- CsScSTe (space group R3m, rhombohedral): GGA-PBEsol E_f -1.48 eV/atom
- Ga4PAs2Sb (space group R3m): DFT-LDA E_f -0.25 eV/atom
- TiFeB2 (space group Amm2): SevenNet-l3i5 (machine-learned potential) E_f -0.68 eV/atom
- Ni3Co2Cu (space group P-3m1, trigonal): r²SCAN E_f 0.09 eV/atom
- ordered Pd3Te0.5Se1.5 (space group R3, rhombohedral): PET-OMat-S (machine-learned potential) E_f -0.31 eV/atom
- BaBi2B2O7 (space group R32, rhombohedral): MS-PBEl E_f -1.93 eV/atom
- SrCuH4 (space group I4/mcm, tetragonal): SevenNet-l3i5 (machine-learned potential) E_f -0.12 eV/atom
- Ag2CdTiS2Te2 (space group Fmm2, orthorhombic): vdW-DF3-opt2 E_f -0.47 eV/atom
- K2Na2SiO4 (space group C2/m, monoclinic): GGA-PBEsol E_f -1.61 eV/atom
- Mg3Zn3S5Se (space group P3m1, trigonal): GGA-PBEsol E_f -1.08 eV/atom
- Y3PdIn2 (space group P-3m1, trigonal): r²SCAN E_f -0.67 eV/atom
- Ti3GaAl2 (space group Cmmm, orthorhombic): PET-OMAD-S (machine-learned potential) E_f -0.45 eV/atom
- CdPb3SeTe3 (space group R3m, rhombohedral): r²SCAN E_f -0.52 eV/atom
- BaCaOTe (space group P63mc, hexagonal): SevenNet-0 (machine-learned potential) E_f -2.12 eV/atom
- BaCdPH (space group P63mc, hexagonal): PET-OMat-S+D3(BJ) (machine-learned potential) E_f -0.62 eV/atom
- K2Cu2SSe (space group Amm2): GGA-PBEsol E_f -0.68 eV/atom
- ScNb3Zr2 (space group P-62m): r2SCAN+SOC E_f 0.23 eV/atom
- Sr2CdP2 (space group P3m1, trigonal): PET-OMat-S (machine-learned potential) E_f -0.83 eV/atom
- GdSnN (space group P4/nmm): MS-PBEl (remark: doubtful: it includes the strain energy of another functional's geometry) E_f -0.69 eV/atom
- ordered Ta0.5Nb0.5W3 (space group Cmmm, orthorhombic): PET-OMat-S (machine-learned potential) E_f -0.06 eV/atom
- YInSe3 (space group Pnma): r2SCAN+D3(BJ)-ATM E_f -1.39 eV/atom
- NaLiCdO2 (space group P3m1): r2SCAN+D4 (remark: doubtful: it includes the strain energy of another functional's geometry) E_f -1.56 eV/atom
- MoZnAl2 (space group I-4m2): HSE (remark: doubtful: it includes the strain energy of another functional's geometry) E_f -0.31 eV/atom
- Pb2Si3C3 (space group Pm): r2SCAN+SOC E_f 0.34 eV/atom